DFT results

r2SCAN meta-GGA gives Bi₂Pd₉Sc (P4/mmm, No. 123) a ⟨V_Bader⟩(Sc) of 10.0 Å^3, a ⟨V_Bader⟩(Pd) of 17.0 Å^3 and a ⟨V_Bader⟩(Bi) of 18.7 Å^3.
r2SCAN meta-GGA gives Mo₅W₄ (I4/mmm, No. 139) a ⟨V_Bader⟩(W) of 16.4 Å^3 and a ⟨V_Bader⟩(Mo) of 15.2 Å^3.
r2SCAN meta-GGA gives Ir₂Sn₄Y₃ (C2/m, No. 12) a ⟨V_Bader⟩(Y) of 16.9 Å^3, a ⟨V_Bader⟩(Ir) of 24.8 Å^3 and a ⟨V_Bader⟩(Sn) of 28.0 Å^3.
r2SCAN meta-GGA gives GeLa₇N₅ (Cmcm, No. 63) a ⟨V_Bader⟩(La) of 22.2 Å^3, a ⟨V_Bader⟩(Ge) of 34.1 Å^3 and a ⟨V_Bader⟩(N) of 17.0 Å^3.
r2SCAN meta-GGA predicts that Co₂HfZr (Fm3̄m, No. 225) has a ⟨V_Bader⟩(Hf) of 14.5 Å^3, a ⟨V_Bader⟩(Zr) of 14.0 Å^3 and a ⟨V_Bader⟩(Co) of 18.2 Å^3.
r2SCAN meta-GGA gives Sr2Ag3In4Ge (P-4m2) a ⟨V_Bader⟩(Sr) of 21.1 Å^3, a ⟨V_Bader⟩(Ag) of 26.4 Å^3, a ⟨V_Bader⟩(In) of 26.3 Å^3 and a ⟨V_Bader⟩(Ge) of 26.6 Å^3.
r2SCAN+rVV10 predicts that Ba₈SSb₅ (I4̄, No. 82) has a ⟨V_Bader⟩(Ba) of 30.2 Å^3, a ⟨V_Bader⟩(Sb) of 53.6 Å^3 and a ⟨V_Bader⟩(S) of 40.4 Å^3.
r2SCAN meta-GGA gives KOs2O6 (P-1) a ⟨V_Bader⟩(K) of 17.7 Å^3, a ⟨V_Bader⟩(Os) of 10.2 Å^3 and a ⟨V_Bader⟩(O) of 12.2 Å^3.
r2SCAN meta-GGA predicts that Cr₄InSe₈ (F4̄3m, No. 216) has a ⟨V_Bader⟩(In) of 20.9 Å^3, a ⟨V_Bader⟩(Cr) of 10.8 Å^3 and a ⟨V_Bader⟩(Se) of 29.3 Å^3.
r2SCAN meta-GGA predicts that MgZn₆Zr₂ (P6/mmm, No. 191) has a ⟨V_Bader⟩(Mg) of 6.5 Å^3, a ⟨V_Bader⟩(Zr) of 15.8 Å^3 and a ⟨V_Bader⟩(Zn) of 19.0 Å^3.
r2SCAN meta-GGA predicts that Ba₂O₄Sb (I4/mmm, No. 139) has a ⟨V_Bader⟩(Ba) of 24.4 Å^3, a ⟨V_Bader⟩(Sb) of 11.6 Å^3 and a ⟨V_Bader⟩(O) of 15.1 Å^3.
r2SCAN+rVV10 predicts that CeAgBr6 (P-1) has a ⟨V_Bader⟩(Ag) of 18.4 Å^3, a ⟨V_Bader⟩(Ce) of 18.7 Å^3 and a ⟨V_Bader⟩(Br) of 37.1 Å^3.
r2SCAN meta-GGA predicts that HK₃O₈S₂ (C2/c, No. 15) has a ⟨V_Bader⟩(K) of 19.0 Å^3, a ⟨V_Bader⟩(H) of 1.1 Å^3, a ⟨V_Bader⟩(S) of 3.5 Å^3 and a ⟨V_Bader⟩(O) of 16.4 Å^3.
r2SCAN meta-GGA predicts that Y3RhPt2In2Sn (Amm2) has a ⟨V_Bader⟩(Y) of 15.2 Å^3, a ⟨V_Bader⟩(Rh) of 22.3 Å^3, a ⟨V_Bader⟩(Pt) of 28.7 Å^3, a ⟨V_Bader⟩(In) of 22.1 Å^3 and a ⟨V_Bader⟩(Sn) of 23.2 Å^3.
r2SCAN meta-GGA gives NaPb₂Pt (Cmcm, No. 63) a ⟨V_Bader⟩(Na) of 10.1 Å^3, a ⟨V_Bader⟩(Pt) of 28.9 Å^3 and a ⟨V_Bader⟩(Pb) of 30.4 Å^3.
r2SCAN meta-GGA predicts that Nb₅SbTa₆ (Immm, No. 71) has a ⟨V_Bader⟩(Ta) of 18.4 Å^3, a ⟨V_Bader⟩(Nb) of 17.0 Å^3 and a ⟨V_Bader⟩(Sb) of 23.2 Å^3.